A complex of an interstitial fluorine atom and an interstitial hydrogen atom in Ge-I (at the measured lattice, charge 0, atom: Ge with 1 H at 1.82 Å, 1 F at 1.90 Å and 3 Ge at 2.44 to 2.45 Å, 1.8 Å from the defect) was studied in DFT-r2SCAN, where its QTAIM atomic charge of Ge in the ground state equals 0.49 e and its defect-induced change in the Bader charge on germanium equals 0.49 e.